DFT results

As measured, Ga0.25Al0.75As (alloy, F-43m) has a band gap of 2.0 eV (300 K, indirect, Schottky barrier photoresponse). TPSS predicts that ordered Ga$_{0.25}$Al$_{0.75}$As (R3m, #160) has a theoretical maximum bandgap in the neighbourhood of the Fermi energy of 1.383 eV and a theoretical energy gap between occupied and unoccupied states of 1.383 eV.